When tantalum atoms randomly occupying scandium lattice sites in Al3Sc (Pm-3m, no. 221) (2.9 defects per 100 lattice sites, i.e. 12% of the Sc sublattice) is calculated with PBEsol, the shortest Ta–Ta distance is 4.09 Å, the shortest Ta–Sc distance is 3.99 Å, the shortest Ta–Al distance is 2.80 Å, the shortest Sc–Sc distance is 4.01 Å, the shortest Sc–Al distance is 2.85 Å and the shortest Al–Al distance is 2.78 Å.